DFT results

Formula; Space group; System; Functional; Remark; Result; observed
NaNi2ScO6; C2/m; -; r2SCAN+U+rVV10; -; E_form -1.7 eV atom⁻¹; -
TiRuO4; Cmmm; -; r2SCAN meta-GGA; -; "ρ_calc 5.59 g/cc; energy relative to competing phases 62 meV per atom; cohesive energy 5.92 eV atom⁻¹; density of states at the Fermi level 0.10 per eV per atom"; -
Ti9SnS16; P-3m1; -; r2SCAN meta-GGA; -; volume per atom 20 A^3/atom; -
Sr2PdHO2; Immm; -; r2SCAN+rVV10; -; "G-modulus 58 GPa; elastic modulus (E) 146 GPa"; -
LaY(BO3)2; Pmc21; -; r2SCAN meta-GGA; -; E_form -3.3 eV atom⁻¹; -
ZnV7O16; P-4; -; r2SCAN+U; -; computed Eg^dir 0.72 eV; -
Nb6I13F; Aea2; -; r2SCANh; -; E_form -0.8 eV atom⁻¹; -
Ba3MgCdAs2Se2; R3m; neutral Se vacancy, Se-rich; r2SCAN+rVV10; -; defect formation enthalpy ΔHf 4.9 eV; -
kieserite-type MgSeO4·H2O; -; -; DFT (PBEsol); -; E_form -1.4 eV atom⁻¹; MgSeO4(H2O)1 (phase not stated): formation enthalpy = -1294.4 kJ/mol (298 K)
Ca2IrN; Cmcm; -; DFT-LDA; -; "G-modulus 36 GPa; elastic modulus (E) 95 GPa"; -
Lu2Y5N6F2; R-3m; -; r2SCAN+rVV10; -; volume per atom 14 A^3/atom; -
Sr3IrO6; P21/c; -; r2SCAN meta-GGA; -; "G-modulus 48 GPa; elastic modulus (E) 126 GPa"; -
copper(I) selenide; P43212; -; r2SCAN meta-GGA; -; net magnetization 0.0 Bohr magnetons per atom; -
wurtzite-derived orthorhombic zinc tin nitride; Pna21; interstitial H; r2SCAN meta-GGA; in a cell of 16 atoms, may include the filling of a band; E_bind (single H interstitial) -1.13 eV; -
pyrochlore lanthanum cerate; -; -; r2SCAN+rVV10; -; incompressibility 144 GPa; -
TlRh2O4; R-3m; -; r2SCAN meta-GGA; -; "ρ_calc 7.51 g/cc; energy relative to competing phases 11 meV per atom; cohesive energy 4.36 eV atom⁻¹; density of states at the Fermi level 0.39 per eV per atom"; -
Ag14Co17Mn4O42; P3; -; r2SCAN+U+rVV10; -; volume per atom 11 A^3/atom; -
ilmenite-type sodium bismuthate; -; (0001) surface plane; r2SCAN meta-GGA; -; E_surf 0.3 J m-2; -
NaLiCaZrF8; C2; -; HSE06 hybrid DFT; -; E_form -3.7 eV atom⁻¹; -
CaRhSi; P4/nmm; -; r2SCAN meta-GGA; -; net magnetization 0.0 Bohr magnetons per atom; -
KBa5Po(BO3)3; I4/mcm; interstitial H; r2SCAN, against HSE06's band edges; -; H⁺ interstitial formation energy at the valence band edge 1.40 eV; -
Li3LuCl6; C2; -; HSE06 hybrid DFT; -; computed electronic band gap 6.8 eV; -
NbRhPd2; I4/mmm; -; r2SCAN meta-GGA; -; net magnetization 0.0 Bohr magnetons per atom; -
CsCl-type HfRh; -; -; r2SCAN, from the Fermi surface; -; average unscreened plasma frequency 7.14 eV; -